Calculated properties

* Ba2IrNbO6 (Fm-3m), at a temperature of 600 K: r2SCAN cubic force at classical thermal amplitudes (% of harmonic) 21, percentage contribution of four-phonon processes to the scattering of heat-carrying phonons 7, percentage contribution of tunneling to thermal conductivity 10